{"compound": "BaYFe4O7", "space_group": "P21", "method": "r²SCAN+U", "mean Bader basin volume (Ba) [Å³]": 24.2, "mean Bader basin volume (Y) [Å³]": 12.5, "mean Bader basin volume (Fe) [Å³]": 10.9, "mean Bader basin volume (O) [Å³]": 14.4}
{"compound": "Cs2HgI2Br2", "space_group": "P21/m", "method": "r²SCAN+rVV10", "mean Bader basin volume (Cs) [Å³]": 39.2, "mean Bader basin volume (Hg) [Å³]": 26.2, "mean Bader basin volume (I) [Å³]": 55.3, "mean Bader basin volume (Br) [Å³]": 40.3}
{"compound": "Ba3Sr5Cu4Co4O24", "space_group": "Cm", "method": "r²SCAN+U", "mean Bader basin volume (Ba) [Å³]": 19.9, "mean Bader basin volume (Sr) [Å³]": 15.1, "mean Bader basin volume (Cu) [Å³]": 7.3, "mean Bader basin volume (Co) [Å³]": 7.0, "mean Bader basin volume (O) [Å³]": 11.6}
{"compound": "Sc-Rh-Cu compound ScRhCu4", "space_group": "F-43m", "method": "r²SCAN", "mean Bader basin volume (Sc) [Å³]": 10.2, "mean Bader basin volume (Rh) [Å³]": 19.2, "mean Bader basin volume (Cu) [Å³]": 12.4}
{"compound": "CsTmMnTe3", "space_group": "Cmcm", "method": "r²SCAN+rVV10", "mean Bader basin volume (Cs) [Å³]": 39.0, "mean Bader basin volume (Tm) [Å³]": 16.4, "mean Bader basin volume (Mn) [Å³]": 15.8, "mean Bader basin volume (Te) [Å³]": 47.0}
{"compound": "MgTi2O4 (magnesium titanium oxide)", "space_group": "I41/a", "method": "r²SCAN+U", "mean Bader basin volume (Mg) [Å³]": 5.3, "mean Bader basin volume (Ti) [Å³]": 8.1, "mean Bader basin volume (O) [Å³]": 14.3}
{"compound": "C4H11AuBIN2", "space_group": "P-1", "method": "r²SCAN+rVV10", "mean Bader basin volume (N) [Å³]": 13.0, "mean Bader basin volume (H) [Å³]": 7.2, "mean Bader basin volume (Au) [Å³]": 28.8, "mean Bader basin volume (B) [Å³]": 2.4, "mean Bader basin volume (C) [Å³]": 9.8, "mean Bader basin volume (I) [Å³]": 50.3}
{"compound": "Nd2MgRuO6 (neodymium magnesium ruthenium oxide)", "space_group": "P21/c", "method": "r²SCAN", "mean Bader basin volume (Nd) [Å³]": 15.8, "mean Bader basin volume (Mg) [Å³]": 4.4, "mean Bader basin volume (Ru) [Å³]": 10.4, "mean Bader basin volume (O) [Å³]": 12.4}